tetragonal hafnium monosulfide (HfS) [I41md], (100) face, film 11.8 angstroms in thickness by HSE06 => theoretical bandgap 0.30 eV
Cs2Cu2SSe [Amm2], neutral Cu-on-S antisite, 36-atom cell by GW (G0W0 from r²SCAN) (remark: doubtful) => theoretical largest gap near EF 1.583 eV